Simulation summary

1. phenol adsorbed on bare Co(0001), coverage 1.19 per nm², intact: r2SCAN+rVV10 shortest interfacial C-Co bond, adsorbate C to substrate Co 2.01 Å, largest C-C bond length change, adsorbed minus free molecule 0.061 Å, largest change in oxygen-hydrogen bond length on adsorption 0.014 Å, largest change in carbon-hydrogen bond length on adsorption 0.012 Å
2. CH$_{3}$C(N)NC adsorbate on the Al/Co-terminated CoAl(110) facet: rev-vdW-DF2 (remark: the program warned about an electronic state) nearest-neighbour C_ads–Co_surf distance 1.83 Å, nearest-neighbour C_ads–Al_surf distance 2.31 Å, nearest-neighbour N_ads–Co_surf distance 1.92 Å, nearest-neighbour N_ads–Al_surf distance 2.01 Å, r$_{max}$(C–N), adsorbate-internal bonds 1.36 Å, C–C bond length in the adsorbate 1.49 Å